r²SCAN gives monoclinic Ag₃NbCl₂F₆ [C2/m] a density of states effective mass for electrons of 11 m_0, a conduction-band effective DOS at 300 K of 9.4e+20 per cm³, an energy separation between the two lowest conduction bands of 0.00 eV, an effective hole mass of 1.7 m_0, a m*_DOS,h of 1.8 m_0 and an effective density of states in the valence band at 300 K of 6.3e+19 per cm³.

r²SCAN predicts that tetragonal Tl₈Bi [I4/mmm] has a DOS at EF with SOC of 0.43 per eV per atom.

r²SCAN predicts that monoclinic Sr₂V(PO₄)₃ [C2/c] has a V 3d PDOS per atom integrated over occupied states of 2.9, a mean energy of the filled vanadium 3d states measured from the valence band edge of -4.43 eV, a P 3p PDOS per atom integrated over occupied states of 1.1, a mean energy of the filled phosphorus 3p states measured from the valence band edge of -4.80 eV, an O 2p PDOS per atom integrated over occupied states of 5.0 and a mean energy of the filled oxygen 2p states measured from the valence band edge of -2.79 eV.

r²SCAN predicts that orthorhombic TaNbBeB [Amm2] has an EFG Vzz (B) of -0.03 ×10²¹ V/m².